Computed values

Task: estimate the r²SCAN+rVV10 result for Sm-doped orthorhombic Pbcn HfO2 with 6.25% of cation sites doped and charge-compensating O vacancies on 1.56% of O sites (fully relaxed, single Hf30Sm2O63 SQS) (remark: not checked against measurements; 4f levels left out).
Answer: calculated band-gap energy (counting any defect levels) 4.24 eV

Q: What does HSE06 give for yttrium and vanadium co-doped ZrO2, monoclinic P21/c polymorph, 9.38% and 9.38% of cation sites respectively (fully relaxed, single Zr26Y3V3O64 SQS) (remark: not checked against measurements)?
A: The calculated band-gap energy (counting any defect levels) is 3.72 eV.

Task: estimate the HSE06 on r²SCAN+rVV10 geometries result for polar o-Hf0.5Zr0.5O2 with 3.12% of the cations replaced by Be and 1.56% of the O sites left vacant as compensation (fully relaxed at zero stress, one Zr16Hf15BeO63 special quasirandom structure, uniform switching path that exchanges the polar and spacer layers) (remark: another path to the same state is lower).
Answer: calculated band-gap energy (at the transition state) 5.58 eV

Task: estimate the r²SCAN+rVV10 result for orthorhombic Pca2₁ Hf0.5Zr0.5O2 ((001) film, εxx = εyy = +3%, single SQS cell (Hf16Zr16O64)) (remark: not checked against measurements).
Answer: calculated band-gap energy 4.57 eV

Task: estimate the HSE06 on r²SCAN+rVV10 geometries result for polar orthorhombic ZrO2 (No. 29) with La on 12.5% of cation sites, filling adjacent cation planes perpendicular to the b axis one after another, and compensating vacancies on 3.12% of O sites (crossing pathway (O through the cation planes, via Pbcm), uniform ferroelectric switching in a Zr28La4O62 supercell at zero stress) (remark: includes an atom's hop to another site).
Answer: calculated band-gap energy (at the transition state) 4.76 eV

Q: What does HSE06 on r²SCAN+rVV10 geometries give for the P21/c monoclinic phase of Hf0.5Zr0.5O2 with Sr dopants at 3.12% of cation sites and charge-neutralizing O vacancies at 1.56% of sites (in-plane lattice fixed to the polar phase's (001) plane at -1% biaxial strain, most stable orientation of this phase, one Zr16Hf15SrO63 special quasirandom structure) (remark: not checked against measurements)?
A: The calculated band-gap energy (counting any defect levels) is 5.38 eV.

Task: estimate the HSE06 on r²SCAN+rVV10 geometries result for ZrO2 in the polar orthorhombic Pca2_1 structure with Ga replacing 3.12% and Sc replacing 3.12% of the cations, charge-balanced by vacancies on 1.56% of the O sites (zero stress, single Zr30GaScO63 SQS, lowest-energy unconstrained switching path found, 32 f.u. reversed).
Answer: calculated band-gap energy (at the transition state) 5.24 eV

Task: estimate the HSE06 on r²SCAN+rVV10 geometries result for polar orthorhombic (Pca21) Hf0.5Zr0.5O2 with Y on 6.25% of the cation sites, Ge on 3.12% of the cation sites and compensating vacancies on 1.56% of the O sites (stress-free, one quasi-random Zr15Hf14Y2GeO63 cell, uniform polarization reversal through the tetragonal structure).
Answer: calculated band-gap energy (at the transition state) 5.22 eV

Task: estimate the HSE06 on r²SCAN+rVV10 geometries result for Zr-substituted brookite TiO2 (4 Zr replacing Ti per 8 formula units) (P1, one SQS, σij = 0) (remark: not checked against measurements; the brookite cell is partly reconstructed; the brookite cell's phonons weren't tested).
Answer: calculated band-gap energy 4.46 eV

Q: What does HSE06 on r²SCAN+rVV10 geometries give for polar o-HfO2 with 12.5% of the cations replaced by Al and 3.12% of the O sites left vacant as compensation ((001) film, εxx = εyy = 0%, single SQS cell (Hf28Al4O62)) (remark: not checked against measurements; a more distorted form of the stress-free polar phase is lower)?
A: The calculated band-gap energy (counting any defect levels) is 5.50 eV.

Task: estimate the HSE06 on r²SCAN+rVV10 geometries result for the 8-formula-unit anatase TiO2 cell containing 1 substitutional Ca_Ti and 2 interstitial H_i (lowest-energy configuration found, zero stress, space group P1) (remark: not checked against measurements).
Answer: calculated band-gap energy 3.82 eV

Task: estimate the HSE06 on r²SCAN+rVV10 geometries result for polar orthorhombic (Pca21) HfO2 with Y on 6.25% of the cation sites and compensating vacancies on 1.56% of the O sites ((001) film at +2% biaxial strain, one quasi-random Hf30Y2O63 cell) (remark: not checked against measurements).
Answer: calculated band-gap energy (counting any defect levels) 4.95 eV

Task: estimate the HSE06 on r²SCAN+rVV10 geometries result for yttrium and phosphorus co-doped Hf0.5Zr0.5O2, monoclinic P21/c polymorph, 9.38% and 9.38% of cation sites respectively (fully relaxed, single Hf13Zr13Y3P3O64 SQS) (remark: not checked against measurements; a more distorted form of the stress-free monoclinic phase is lower).
Answer: calculated band-gap energy (counting any defect levels) 5.27 eV

Task: estimate the LDA result for polar orthorhombic HfO2 with Ti substituting for 3.12% of the cations (fully relaxed, single Hf31TiO64 SQS) (remark: not checked against measurements).
Answer: calculated band-gap energy (counting any defect levels) 3.04 eV

Q: What does r²SCAN+rVV10 give for Si-doped t-HfO2 (P42/nmc, 12.5% cation substitution, dopants clustered on adjacent sites) (unstrained Hf28Si4O64 supercell) (remark: not checked against measurements; the tetragonal cell is distorted, and is tetragonal only on average)?
A: The calculated band-gap energy (counting any defect levels) is 4.60 eV.

Q: What does HSE06 on r²SCAN+rVV10 geometries give for rock salt ZnO with Mg on 41.7% of the cation sites (stress-free, one quasi-random Zn28Mg20O48 cell) (remark: this method missed its lab check)?
A: The calculated band-gap energy (counting any defect levels) is 3.75 eV.

Task: estimate the LDA result for antipolar orthorhombic (Pbca) ZrO2 (clamped to the polar phase's (001) plane at -2% biaxial strain, in its own lowest orientation) (remark: not checked against measurements).
Answer: calculated band-gap energy 3.78 eV

Task: estimate the HSE06 on r²SCAN+rVV10 geometries result for antipolar o-HfO2 (Pbca) (in-plane lattice fixed to the polar phase's (111) plane at +3% biaxial strain, most stable orientation of this phase) (remark: not checked against measurements).
Answer: calculated band-gap energy 5.82 eV

Q: What does HSE06 on r²SCAN+rVV10 geometries give for polar o-HfO2 with 3.12% of the cations replaced by Ba and 1.56% of the O sites left vacant as compensation (film orientation (111), biaxial strain +2%, one Hf31BaO63 SQS, switching path: uniform, via Pbcm, oxygen through the cation planes)?
A: The calculated band-gap energy (at the transition state) is 5.11 eV.

Q: What does HSE06 on r²SCAN+rVV10 geometries give for wurtzite-type GaN with lanthanum substituted on 8.33% of the cation sites ((0001) film, εxx = εyy = -2%, single SQS cell (Ga44La4N48)) (remark: this method missed its lab check)?
A: The calculated band-gap energy (counting any defect levels) is 2.87 eV.

Task: estimate the LDA result for polar orthorhombic Hf0.5Zr0.5O2 with Ce substituting for 6.25% of the cations ((111) film, εxx = εyy = +3%, single SQS cell (Hf15Zr15Ce2O64)) (remark: not checked against measurements).
Answer: calculated band-gap energy (counting any defect levels) 2.06 eV

Task: estimate the DD-PBE0 on r²SCAN+rVV10 geometries result for Be-alloyed rock-salt MgO containing 4 Be in place of Mg per 16 formula units (lowest arrangement found, stress-free, space group Pmn21) (remark: not checked against measurements).
Answer: calculated band-gap energy 8.06 eV

Task: estimate the r²SCAN+rVV10 result for Sr-doped, O-deficient tetragonal Hf0.75Zr0.25O2 (P42/nmc) with Sr on 6.25% of cation sites and compensating vacancies on 3.12% of O sites (fully relaxed, single Hf23Zr7Sr2O62 SQS) (remark: not checked against measurements; the tetragonal cell is distorted, and is tetragonal only on average).
Answer: calculated band-gap energy (counting any defect levels) 4.50 eV

Q: What does HSE06 on r²SCAN+rVV10 geometries give for polar orthorhombic Hf0.5Zr0.5O2 with Te substituting for 6.25% of the cations (fully relaxed, single Hf15Zr15Te2O64 SQS) (remark: not checked against measurements)?
A: The calculated band-gap energy (counting any defect levels) is 4.55 eV.

Task: estimate the r2SCAN result for tetragonal (P42/nmc) ZrO2 doped with 25 at.% Ge (cation basis) (fully relaxed, single Zr24Ge8O64 SQS) (remark: not checked against measurements; the tetragonal cell is distorted, and is tetragonal only on average).
Answer: calculated band-gap energy (counting any defect levels) 3.86 eV

Q: What does PBEsol give for Zr-substituted wurtzite AlN (cation-site fraction 6.25%) with compensating cation vacancies (cation-site fraction 2.08%) ((0001) film, εxx = εyy = -3%, single SQS cell (Al44Zr3N48)) (remark: the same calculation in HSE06 missed its lab check)?
A: The calculated band-gap energy (counting any defect levels) is 2.39 eV.

Task: estimate the HSE06 on r²SCAN+rVV10 geometries result for layered h-GaN (constrained flat) doped with 2.08 cat.% Zn and with O on 2.08% of the anion sites (fully relaxed, single Ga47ZnN47O SQS) (remark: this method missed its lab check).
Answer: calculated band-gap energy (counting any defect levels) 2.72 eV

Task: estimate the r²SCAN+rVV10 result for tetragonal (P42/nmc) ZrO2 with N on 1.56% of the anion sites and F on 1.56% of the anion sites (unstrained Zr32O62NF supercell) (remark: not checked against measurements).
Answer: calculated band-gap energy (counting any defect levels) 4.16 eV

Q: What does HSE06 on r²SCAN+rVV10 geometries give for polar orthorhombic Hf0.5Zr0.5O2 with Ge substituting for 6.25% of the cations (film orientation (111), biaxial strain +1%, one Hf15Zr15Ge2O64 SQS, switching path: uniform, via Pbcm, oxygen through the cation planes)?
A: The calculated band-gap energy (at the transition state) is 5.18 eV.

Q: What does HSE06 give for t-phase (P42/nmc) ZrO2 with Sn dopants on 6.25% of cation sites and non-charge-compensating vacancies on 3.12% of O sites (fully relaxed, single Zr30Sn2O62 SQS) (remark: not checked against measurements)?
A: The calculated band-gap energy (counting any defect levels) is 3.75 eV.

Q: What does HSE06 on r²SCAN+rVV10 geometries give for the 180° ferroelectric domain wall parallel to (110) in the polar orthorhombic (Pca2_1) phase of Hf0.5Zr0.5O2 (a twin that exchanges a and b, by the operation (b,-a,-c), cations ordered in planes that alternate along c) (remark: not checked against measurements)?
A: The calculated band-gap energy (of a single domain, on the supercell's k-mesh) is 5.64 eV, the calculated band-gap energy (with the walls, on the supercell's k-mesh) is 5.39 eV, the upward shift of the valence band top from its single-domain position is 0.08 eV and the CBO relative to a single domain is -0.17 eV.

Task: estimate the HSE06 on r²SCAN+rVV10 geometries result for Si-doped polar orthorhombic (Pca2_1) HfO2 with Si on 6.25% of the cation sites and uncompensated vacancies on 1.56% of the O sites (fully relaxed at zero stress, one Hf30Si2O63 special quasirandom structure, uniform switching path that exchanges the polar and spacer layers) (remark: another path to the same state is lower).
Answer: calculated band-gap energy (at the transition state) 2.77 eV